Simulation summary

F_N in a stack of (010)-oriented m-HfO2 between (001)-oriented TiN electrodes with an O excess of 7.5 nm⁻², interface 1, electrode-side interfacial plane, coordination 5 Ti, 9.4×10^13 cm^-2 by DFT (PBEsol) (remark: one site in one model; includes a wider rearrangement of the stack; only its sign was checked against measurements) => shift of the electron barrier (positive if the effective work function rises) 0.05 eV